r²SCAN with spin–orbit coupling run on WSiO5 (C2/c), electrons finished: (S²σ/τ)_max at T = 300 K = 16 ×10¹⁰ W/(m K² s), (S²σ/τ)_max at T = 600 K = 35 ×10¹⁰ W/(m K² s), (S²σ/τ)_max at T = 900 K = 52 ×10¹⁰ W/(m K² s)
r²SCAN+rVV10 run on NaBaSbS3 (P2_1/c) finished: Sb–S nearest-neighbor distance = 2.42 Å, Na–S nearest-neighbor distance = 2.77 Å, Ba–S nearest-neighbor distance = 3.13 Å